Computed values

Formula, Symmetry, Case, Functional, Result
Sr5Bi2OS, P4/mmm, holes, HSE06 + SOC, thermoelectric power at 600 K and a carrier density of 1e+18 cm⁻³ 417 μV K⁻¹; thermoelectric power at 600 K and a carrier density of 1e+19 cm⁻³ 226 μV K⁻¹; thermoelectric power at 600 K and a carrier density of 1e+20 cm⁻³ 67 μV K⁻¹
Ni2Yb, No. 227, -, DFT-r2SCAN, magnetization M 0.2 Bohr magnetons per atom